Calculated properties

With PBE+D3(BJ), we obtain for WMo₂ReS₈ [P3m1] (biaxial ε∥ = +3.6%, (0001) plane) a strain normal to the (0001) plane of -1.362 %.